Simulation summary

CaMgScWO6 (Cm) by LDA (remark: doubtful: it includes the strain energy of another functional's geometry) -> formation enthalpy -3.11 eV/atom
barium selenide (BaSe$_3$) (C2/m, no. 12) by HSE -> formation enthalpy -1.08 eV/atom
IrAg$_2$Cu$_3$ intermetallic (P2/m, no. 10) by SevenNet-l3i5 (machine-learned potential) -> formation enthalpy 0.21 eV/atom
sodium cadmium tin sulfide (Na$_2$CdSnS$_4$) (I$\bar{4}$, no. 82) by r²SCAN -> formation enthalpy -0.97 eV/atom
Zr5Ir (Cmmm) by r²SCAN+SOC -> formation enthalpy -0.25 eV/atom
Rb$_2$H$_2$S (I4/mmm, no. 139) by RPA@r²SCAN -> formation enthalpy -0.77 eV/atom
MgZnSe2 (R3m) by r²SCAN -> formation enthalpy -1.14 eV/atom
yttrium platinum germanide (YPt$_3$Ge) (P4mm, no. 99) by rev-vdW-DF2 -> formation enthalpy -0.87 eV/atom
ZrGeTe (P4/nmm, no. 129) by MACE-MPA-0 (machine-learned potential) -> formation enthalpy -0.81 eV/atom
PdPt$_3$Ni$_4$Ge$_2$Si$_2$ (I4mm, no. 107) by r²SCAN+rVV10 -> formation enthalpy -0.53 eV/atom
tantalum vanadium selenide (Ta$_5$VSe$_4$) (Cmmm, no. 65) by LDA (remark: doubtful: it includes the strain energy of another functional's geometry) -> formation enthalpy -0.52 eV/atom
KAlSeTe (I212121) by r²SCAN -> formation enthalpy -1.10 eV/atom
tantalum vanadium cobalt antimonide (TaVCo$_2$Sb$_2$) (P$\bar{4}$m2, no. 115) by optB86b-vdW -> formation enthalpy -0.19 eV/atom
LaTi$_2$PdRh intermetallic (I4mm, no. 107) by GGA-PBEsol -> formation enthalpy -0.54 eV/atom
tantalum boride (TaB$_2$) (P6$_3$/mmc, no. 194) by r²SCAN-L -> formation enthalpy -0.65 eV/atom [experiment: TaB2 (AlB2 type, P6/mmm): formation enthalpy = -52 kcal/mol, or -0.752 eV/atom (298 K)]
Al$_2$SiS (I$\bar{4}$2d, no. 122) by PET-MAD-S 1.6 (machine-learned potential) -> formation enthalpy -0.44 eV/atom
LaRu$_2$Ga$_3$ intermetallic (P6/mmm, no. 191) by MS2 -> formation enthalpy -0.45 eV/atom
cesium gold iodide (Cs$_2$AuI) (R3m, no. 160) by GGA-PBEsol -> formation enthalpy -0.89 eV/atom
Ba$_2$Sb$_2$Se$_5$ (P2$_1$/c, no. 14) by r²SCAN+D3(BJ) (remark: doubtful: it includes the strain energy of another functional's geometry) -> formation enthalpy -1.22 eV/atom
Ni$_4$ZnAl$_3$ intermetallic (P4/mmm, no. 123) by GGA-PBEsol -> formation enthalpy -0.57 eV/atom
lithium mercury bismuth fluoride (LiHgBiF$_6$) (P3, no. 143) by HSE (remark: doubtful: it includes the strain energy of another functional's geometry) -> formation enthalpy -2.25 eV/atom
SrPtAl$_3$ intermetallic (I4mm, no. 107) by LDA -> formation enthalpy -0.70 eV/atom
Ge3N4 (I-43d) by MS-PBEl -> formation enthalpy 0.05 eV/atom [experiment: Ge3N4 (phase not stated): formation enthalpy = -65.27 kJ/mol (298 K)]
scandium copper nickel boride (ScCu$_2$NiB) (P4/mmm, no. 123) by LDA (remark: doubtful: it includes the strain energy of another functional's geometry) -> formation enthalpy -0.18 eV/atom